Calculated properties

At the r²SCAN level, the Bi₂SnZn (110) surface (I4̄2d) (9.1 Å slab) shows an E_vac − E_VBM of 4.31 eV.

According to GGA-PBEsol, the CdK₂Rb₂P₂ (112̄0) surface (R3̄m) (8.7 Å slab) has an E_vac − E_VBM of 2.78 eV.

At the r²SCAN level, the ordered In₀.₇₅Al₀.₂₅As₀.₅Sb₀.₅ (112̄0) surface (P3m1) (8.8 Å slab) shows an E_vac − E_VBM of 5.11 eV.

According to WC, the (110) surface of CaY2Se4 (Imma) (14.5 Å film) has an E_vac − E_VBM of 5.22 eV.

According to r2SCAN+D3(BJ), a two-dimensional structure of GaInSe₃ (P2₁/m) (3-layer slab) (remark: doubtful) has an E_vac − E_VBM of 5.79 eV.

At the HSEsol+SOC level, the Rb₃OI (112̄0) surface (P6₃/mmc) (11.6 Å slab) shows an E_vac − E_VBM of 2.46 eV.

According to HSEsol, the barium zirconate (101̄0) surface (R3̄c) (5.1 Å slab) has an E_vac − E_VBM of 5.34 eV.

According to HSE, a sheet of Ge2SeTe (Pmc21) (1 layer) has an E_vac − E_VBM of 4.53 eV.